Computed values

[HSE06] CsRb3Pd2H8 [P-4] (remark: doubtful: it includes the strain energy of another functional's geometry): energy of mixing from Cs2PdH4 and Rb2PdH4 in the P42/mnm structure = 2.579 meV/atom